Calculated properties

Cr6AlSn (No. 148) by r2SCAN => states at Fermi level with spin-orbit coupling 0.53 per eV per atom
Mg2TiSiN4 (Pmn21) by r²SCAN shifted to the HSE06 gap => refractive index at long wavelengths 2.21, electronic permittivity 4.88, refractive index at 589 nm 2.28, birefringence at long wavelengths 0.092, birefringence at 589 nm 0.108, Abbe number 24
La2ZrTiIr2 (Ibam) by r2SCAN => unscreened plasma energy of free electrons 3.32 eV, least unscreened plasma energy over polarisations 3.00 eV, lowest plasmon 12.44 eV, sunlight absorbed by an opaque piece 46 %, daylight through a 10 nm film 30 %, width of hyperbolic range 0.00 eV
TbRhSb (No. 62) by r2SCAN => reflectance (450 nm) 40 %, reflectance (550 nm) 40 %, reflectance (633 nm) 42 %, reflectance (650 nm) 41 %
La2FeIr3As4 (No. 115) by r2SCAN => formation energy -0.8 eV per atom
Ba4Ir (No. 141) by r2SCAN => site moments (Ir) 0.04 μB
TiVAl (No. 194) by r2SCAN => bulk modulus 114 GPa
Co5Al4Si (No. 123) by r2SCAN => interband ε2 (3 eV) 10, interband ε2 (5 eV) 9.3